- Pd₂CuGa [P4/mmm]: PBEsol density of states within about 0.2 eV of the Fermi energy 0.184 states/eV per atom, mean Fermi speed 6.254 10⁵ m/s
- GeC (germanium carbide) [P3m1], -2% biaxial strain in the (0001) plane: r2SCAN+rVV10 density of states within about 0.2 eV of the Fermi energy 0.175 states/eV per atom, strain-induced change in total energy 11.11 meV per atom, mean biaxial stress (tension positive) -7.061 GPa